Computed values

Calculations on the reaction [C8H17O3P]H* + MoCl5 → [C8H17O3P]MoCl4* + HCl at a full inhibitor layer of octylphosphonic acid (bound by OctPO3H2 → PC8H18O3* + ½ H2; 5.0 per nm²) on bare TiN(100) (1.78 nm² cell) with rev-vdW-DF2//r2SCAN+rVV10 (remark: not checked against measurements; a higher saddle may lie on the way; the adsorbed precursor is ionized, so this holds only at about one per cell) yield a surface reaction barrier starting from the adsorbed state of 1.83 eV.
With r2SCAN+rVV10, we obtain for the reaction C4H9S* → C4H9* + S* at a full inhibitor layer of butanethiol (bound by BuSH → C4H9S* + H*; 4.4 per nm²) on NiSi(010) without adsorbates, in the Pnma convention that takes b as the shortest axis (A = 1.13 nm² per cell) (remark: this method missed its lab check on layers' densities and losses; a lower path may exist; the slab has a lower form) an energy barrier to reaction of 0.52 eV.
Calculations on the reaction RuO3(OH)* + H2 → RuHO2(OH)2* on disordered RuO2 layer on Ru(0001), with 3.8 OH per nm² (a model of ruthenium's native oxide), carrying the product of O-H* + RuO4 → O-RuO3(OH)* (A = 1.57 nm² per cell) with optB88-vdW//r2SCAN+rVV10 (remark: not checked against measurements; its electronic state is in doubt; one patch of a glass that a learned potential made; the reference surface relaxed to a lower form; the surface rearranged as it relaxed) yield a surface reaction barrier starting from the adsorbed state of 1.03 eV, a transition-state energy referenced to the reactants at infinite separation of 1.04 eV and a ΔEr for forming the adsorbed products from the non-interacting reactants of -0.31 eV.
Calculations on the reaction O-H* + Hf(OiPr)4 → O-Hf(OiPr)3* + iPrOH (Hf(OiPr)4 = tetraisopropoxohafnium) at a full inhibitor layer of aniline (bound by aniline + OH* → C6H6N* + H2O; 4.2 per nm²) on amorphous HfO2 with 6.7×10¹⁴ OH/cm² (A = 1.19 nm² per cell) with r2SCAN+rVV10 (remark: not checked against measurements; a surface atom is drawn up, over an unknown barrier; an unconfirmed saddle; crowded by its periodic images; one patch of a glass that a learned potential made) yield a surface reaction barrier starting from the adsorbed state of 1.75 eV.
With rev-vdW-DF2//r2SCAN+rVV10, we obtain for the reaction C6H6N* + H2 → aniline + H* at a full inhibitor layer of aniline (bound by aniline → C6H6N* + H*; 1.4 per nm²) on dried amorphous SiO2, with strained, exposed Si and 1.4 free OH per nm² (1.45 nm² cell) (remark: r2SCAN+rVV10 missed its lab check on layers' densities and losses; a higher saddle may lie on the way; a lower path may exist; one patch of a glass that a learned potential made; the slab has a lower form) a surface reaction barrier starting from the adsorbed state of 2.32 eV and a transition-state energy referenced to the reactants at infinite separation of 2.25 eV.
Calculations on the reaction Ru(cymene)(chd·H)* + H2 → RuH(cymene)(chd·H)* + H* (with that H on an atom that held the fragment) on β-Si3N4(0001) with 6.0 OH and 6.0 NH per nm², carrying the product of O-H* + Ru(cymene)(chd) → O-Ru(cymene)(chd·H)* (A = 1.50 nm² per cell) with HSE06-D3(BJ)//r2SCAN+rVV10 (remark: not checked against measurements; a lower path may exist; the slab has a lower form) yield a surface reaction barrier starting from the adsorbed state of 1.17 eV and a transition-state energy referenced to the reactants at infinite separation of 1.05 eV.
Calculations on the reaction MoF6 → MoF5* + F* (opening one of the surface's Si-Ge bonds) on Si0.5Ge0.5(100)-(2×1) with the dangling bond of each dimer atom saturated by one H (A = 1.22 nm² per cell) with r2SCAN+rVV10 (remark: this method missed its lab check on barriers; a spin crossing wasn't calculated; an electron probably moves on adsorption; from a constrained structure, not a true saddle; its electronic state is in doubt; one random arrangement of the alloy; the path was followed in a higher electronic state) yield a surface reaction barrier starting from the adsorbed state of 0.78 eV.
With rev-vdW-DF2//r2SCAN+rVV10, we obtain for the reaction Ru(dmbd)(CO)2* + H2 → RuH(CO)2(dmbd·H)* on hydroxylated monoclinic ZrO2(-111), with 4.5 bridging OH per nm², carrying the product of Ru(dmbd)(CO)3 → Ru(dmbd)(CO)2* + CO (1.33 nm² cell) (remark: not checked against measurements; an unconfirmed saddle) a surface reaction barrier starting from the adsorbed state of 1.30 eV and a transition-state energy referenced to the reactants at infinite separation of 1.14 eV.
With RPBE//r2SCAN+rVV10, we obtain for the reaction Cu(dmap)2 → Cu(dmap)* + dmap* (Cu(dmap)2 = bis(1-dimethylamino-2-propoxo)copper) on clean Ru(0001) surface (A = 1.57 nm² per cell) (remark: r2SCAN+rVV10 missed its lab check on barriers; a higher saddle may lie on the way; the adsorbed molecule has a nearly broken bond) a surface reaction barrier starting from the adsorbed state of 0.94 eV.
Calculations on the reaction O-H* + Ru(cymene)(chd) → O-Ru(cymene)(chd·H)* (Ru(cymene)(chd) = (1,3-cyclohexadiene)(p-cymene)ruthenium) on native cobalt oxide, modelled as wurtzite CoO(0001) with 5.7 bridging OH/nm² (A = 1.40 nm² per cell) with HSE06-D3(BJ)//r2SCAN+rVV10 (remark: r2SCAN+rVV10 missed its lab check on barriers; a lower path may exist) yield a surface reaction barrier starting from the adsorbed state of 1.63 eV and a transition-state energy referenced to the reactants at infinite separation of 0.41 eV.
Calculations on the reaction Ru(C6H6)(chd) → C12H13Ru* + H* (by C-H scission; Ru(C6H6)(chd) = (benzene)(1,3-cyclohexadiene)ruthenium) on clean TiSi2(001) with the C54 structure (A = 1.57 nm² per cell) with RPBE//r2SCAN+rVV10 (remark: r2SCAN+rVV10 missed its lab check on barriers; a higher saddle may lie on the way; the adsorbed molecule has a nearly broken bond; the slab has a lower form) yield a surface reaction barrier starting from the adsorbed state of 0.32 eV.
With rev-vdW-DF2//r2SCAN+rVV10, we obtain for the reaction MoO2Br* + H2 → MoHO2* + HBr on non-crystalline Al2O3 with 7.2 OH nm⁻², on which O-H* + MoO2Br2 → O-MoO2Br* + HBr has taken place (A = 1.11 nm² per cell) (remark: not checked against measurements; one patch of a glass that a learned potential made; the slab has a lower form) a surface reaction barrier starting from the adsorbed state of 1.66 eV, a transition-state energy referenced to the reactants at infinite separation of 1.56 eV, a ΔEr for forming the adsorbed products from the non-interacting reactants of 1.11 eV, a reaction energy between isolated reactants and isolated products of 1.41 eV and a ΔE_des (gaseous product) of 0.30 eV.
Calculations on the reaction O-H* + Ru(EtCp)2 → O-Ru(EtCp)* + EtCpH (Ru(EtCp)2 = bis(ethylcyclopentadienyl)ruthenium) on GaN(0001) with three OH and one H2O per four surface Ga atoms (A = 1.05 nm² per cell) with HSE06-D3(BJ)//r2SCAN+rVV10 (remark: r2SCAN+rVV10 missed its lab check on barriers; a lower path may exist; the polar slab has an unscreened field; the slab has a lower form) yield a surface reaction barrier starting from the adsorbed state of 2.63 eV and a transition-state energy referenced to the reactants at infinite separation of 1.78 eV.
With RPBE//r2SCAN+rVV10, we obtain for the reaction Ru(dmbd)(CO)3 → Ru(dmbd)(CO)2* + CO* (Ru(dmbd)(CO)3 = tricarbonyl(2,3-dimethylbutadiene)ruthenium) on bare W-terminated (0001) WC (A = 0.88 nm² per cell) (remark: r2SCAN+rVV10 missed its lab check on barriers; a lower path may exist; other bonds change too) a surface reaction barrier starting from the adsorbed state of 0.82 eV and a transition-state energy referenced to the reactants at infinite separation of -1.67 eV.
Calculations on the reaction MoF6 → MoF6* (between the inhibitors) at a full inhibitor layer of trimethoxy(propyl)silane (bound by Si(nPr)(OMe)3 → SiC5H13O2* + CH2O* + ½ H2; 2.0 per nm²) on bare Mo(110) (1.54 nm² cell) with r2SCAN+rVV10 (remark: not checked against measurements; the adsorbed precursor is ionized, so this holds only at about one per cell; the top may be a constrained point on the way into the layer) yield a surface reaction barrier starting from the adsorbed state of 0.25 eV.
With RPBE//r2SCAN+rVV10, we obtain for the reaction CHO2* + H2O → HCOOH + OH* at a full inhibitor layer of HCOOH (bound by HCOOH → CHO2* + ½ H2; 7.4 per nm²) on clean W(110) surface (A = 1.48 nm² per cell) (remark: r2SCAN+rVV10 missed its lab check on layers' densities and losses) a surface reaction barrier starting from the adsorbed state of 0.86 eV, a transition-state energy referenced to the reactants at infinite separation of 0.69 eV, a ΔEr for forming the adsorbed products from the non-interacting reactants of 0.58 eV, a reaction energy between isolated reactants and isolated products of 0.55 eV, a reaction energy between isolated reactants and isolated products, surface annealed of 0.36 eV and a ΔE_des (gaseous product) of -0.03 eV.